Calculated properties

With DD-PBE0 on HSE06 geometries, we obtain for the La–Ta complex (La<sub>Hf</sub>–Ta<sub>Hf</sub>) in polar orthorhombic HfO<sub>2</sub> (space group Pca2<sub>1</sub>) (charge +1, spin 1/2, about C1 symmetry, nucleus: O with 1 O at 2.07 Å, 2 Hf at 2.08 to 2.09 Å and 1 La at 2.31 Å, with the most spin) (remark: a lower, rearranged state exists; the electron may be partly the host's own) an a<sub>iso</sub>(¹⁷O) of -55.6 MHz, a ¹⁷O anisotropic HFCC A<sub>aniso</sub> (A∥ = A<sub>iso</sub> + 2A_aniso) of -84.4 MHz, a nuclear quadrupole coupling constant of ¹⁷O of -8.70 MHz and a N↑ − N↓ in the atom's Voronoi cell of 0.511 electrons.
Calculations on B on Mg's site next to Ti on Mg's site in MgO (space group Fm-3m) (charge 0, spin 3/2, about C1 symmetry, nucleus: O with 5 Mg at 1.96 to 2.05 Å, 4.81 Å from the atom with the most spin) with DD-PBE0 on HSE06 geometries (remark: a state with opposed spins is lower; the ground state is unsure) yield an a<sub>iso</sub>(¹⁷O) of -14.6 MHz, a ¹⁷O anisotropic HFCC A<sub>aniso</sub> (A∥ = A<sub>iso</sub> + 2A_aniso) of -1.70 MHz, a nuclear quadrupole coupling constant of ¹⁷O of 1.64 MHz and a N↑ − N↓ in the atom's Voronoi cell of 0.043 electrons.
Calculations on Sn on Ga's site next to interstitial O in beta-Ga2O3 (space group C2/m) (charge 0, spin 1/2, on the Ga site with 6 O at a mean 2.00 Å, about C1 symmetry, nucleus: O with 2 Ga at 2.01 to 2.22 Å, 2 O at 2.11 to 2.15 Å and 1 Sn at 2.20 Å, part of the defect and with the most spin) with r²SCAN on HSE06 geometries (remark: this charge is never the stable one; in a test radical the isotropic part was over 25% off the all-electron value) yield an a<sub>iso</sub>(¹⁷O) of -76.7 MHz and a ¹⁷O anisotropic HFCC A<sub>aniso</sub> (A∥ = A<sub>iso</sub> + 2A_aniso) of -104 MHz.
Calculations on C on O's site next to Y on Hf's site in HfZrO4 (space group Pc) (polar orthorhombic phase, Hf and Zr in alternate (001) planes, charge 0, spin 1/2, on the O site with 2 Hf and 2 Zr at a mean 2.19 Å, about C1 symmetry, nucleus: O with 2 Zr at 2.10 to 2.17 Å, 1 Hf at 2.18 Å and 1 Y at 2.23 Å, 2.89 Å from the atom with the most spin) with DFT-HSE06 (remark: this charge is never the stable one) yield an a<sub>iso</sub>(¹⁷O) of -6.00 MHz, a ¹⁷O anisotropic HFCC A<sub>aniso</sub> (A∥ = A<sub>iso</sub> + 2A_aniso) of -2.17 MHz, a nuclear quadrupole coupling constant of ¹⁷O of -1.48 MHz, an asymmetry of the EFG tensor of 0.81, a N↑ − N↓ in the atom's Voronoi cell of 0.015 electrons and a s-orbital spin population in the atom's PAW sphere of 0.001 electrons.
Calculations on a vanadium atom occupying a Zr lattice site in monoclinic ZrO<sub>2</sub> (charge +2, spin 1/2, about C1 symmetry, nucleus: O with 3 Zr at 2.05 to 2.16 Å, 2.61 Å from the atom with the most spin) with DD-PBE0 on HSE06 geometries (remark: a lower, rearranged state exists) yield an a<sub>iso</sub>(¹⁷O) of -11.7 MHz, a ¹⁷O anisotropic HFCC A<sub>aniso</sub> (A∥ = A<sub>iso</sub> + 2A_aniso) of -14.7 MHz, a nuclear quadrupole coupling constant of ¹⁷O of -0.85 MHz and a N↑ − N↓ in the atom's Voronoi cell of 0.087 electrons.
Calculations on Ir on Al's site in α-Al2O3 (space group R-3c) (charge -1, spin 1/2, about C1 symmetry, nucleus: O with 3 Al at 1.77 to 1.89 Å and 1 Ir at 2.20 Å, 2.2 Å from the atom with the most spin) with DFT-HSE06 yield an a<sub>iso</sub>(¹⁷O) of -102 MHz, a ¹⁷O anisotropic HFCC A<sub>aniso</sub> (A∥ = A<sub>iso</sub> + 2A_aniso) of -16.3 MHz, a nuclear quadrupole coupling constant of ¹⁷O of 2.20 MHz, an asymmetry of the EFG tensor of 0.49, a N↑ − N↓ in the atom's Voronoi cell of 0.102 electrons and a s-orbital spin population in the atom's PAW sphere of 0.011 electrons.
Calculations on a Rh atom occupying a Ti lattice site (Rh<sub>Ti</sub>) in antiferrodistortive SrTiO<sub>3</sub> (charge 0, spin 1/2, about C1 symmetry, nucleus: O with 2 Ti at 1.93 to 1.98 Å and 2 Sr at 2.64 to 2.68 Å, 4.26 Å from the atom with the most spin) with DD-PBE0 on HSE06 geometries (remark: some of the distortion may be the host's own) yield an a<sub>iso</sub>(¹⁷O) of -1.14 MHz, a ¹⁷O anisotropic HFCC A<sub>aniso</sub> (A∥ = A<sub>iso</sub> + 2A_aniso) of -1.29 MHz, a nuclear quadrupole coupling constant of ¹⁷O of -1.15 MHz and a N↑ − N↓ in the atom's Voronoi cell of 0.007 electrons.
Calculations on B on Si's site next to interstitial Na in α-quartz SiO2 (space group P3221) (charge -1, spin 1/2, about C1 symmetry, nucleus: O with 2 Si at 1.60 to 1.72 Å and 1 Na at 2.16 Å, 1.72 Å from the atom with the most spin) with r²SCAN on HSE06 geometries (remark: this charge is never the stable one; in a test radical the isotropic part was over 25% off the all-electron value) yield an a<sub>iso</sub>(¹⁷O) of -18.6 MHz and a ¹⁷O anisotropic HFCC A<sub>aniso</sub> (A∥ = A<sub>iso</sub> + 2A_aniso) of -1.20 MHz.
With PBEsol on HSE06 geometries, we obtain for the La–P complex (La<sub>Hf</sub>–P<sub>Si</sub>) in zircon-type HfSiO<sub>4</sub> (charge -1, spin 1/2, about C1 symmetry, nucleus: O with 1 P at 1.61 Å and 2 Hf at 2.18 to 2.30 Å, 1.61 Å from the atom with the most spin) (remark: this charge is never the stable one) an a<sub>iso</sub>(¹⁷O) of -36.2 MHz, a ¹⁷O anisotropic HFCC A<sub>aniso</sub> (A∥ = A<sub>iso</sub> + 2A_aniso) of -6.33 MHz, a nuclear quadrupole coupling constant of ¹⁷O of -5.37 MHz and a N↑ − N↓ in the atom's Voronoi cell of 0.045 electrons.
Calculations on Hf on In's site next to interstitial O in bixbyite In2O3 (space group Ia-3) (charge 0, spin 1/2, on the In site with 6 O at a mean 2.19 Å, about C1 symmetry, nucleus: O with 1 Hf at 2.01 Å, 1 O at 2.09 Å and 1 In at 2.10 Å, part of the defect and with the most spin) with r²SCAN on HSE06 geometries (remark: this charge is never the stable one; in a test radical the isotropic part was over 25% off the all-electron value) yield an a<sub>iso</sub>(¹⁷O) of -80.0 MHz and a ¹⁷O anisotropic HFCC A<sub>aniso</sub> (A∥ = A<sub>iso</sub> + 2A_aniso) of -88.4 MHz.
Calculations on a Bi atom occupying a Zn lattice site (Bi<sub>Zn</sub>) in zinc oxide ZnO (charge +2, spin 1/2, about C3v symmetry, nucleus: O with 4 Zn at 1.98 to 2.07 Å, 3.16 Å from the atom with the most spin) with r²SCAN on HSE06 geometries (remark: in a test radical the isotropic part was over 25% off the all-electron value) yield an a<sub>iso</sub>(¹⁷O) of -3.87 MHz and a ¹⁷O anisotropic HFCC A<sub>aniso</sub> (A∥ = A<sub>iso</sub> + 2A_aniso) of -2.77 MHz.